First-principles data

Al₆SbAs₅ in R3, #146 | PBEsol | elastic stiffness constant C13: 34.15 GPa | elastic stiffness constant C33: 139.3 GPa | elastic stiffness constant C44: 29.00 GPa | Poisson's ratio from the Hill-averaged bulk and shear moduli: 0.276 | hardness (Vickers, empirical estimate): 5.415 GPa | polycrystalline longitudinal sound velocity: 5.513 km/s